compound & case & theory & remark & Fermi contact term of the C-13 hyperfine interaction on the highest-spin-density atom, charge state -1 [MHz] \\
\hline
C on Si's site near the interface of nitrided SiO2 on 4H-SiC(11-20) & 0.9 Å into the 4H-SiC from interface 2, at a site bonded to 1 C + 2 N + 1 O & HSE06 & one site in one model; this method missed its lab check & 249.6 \\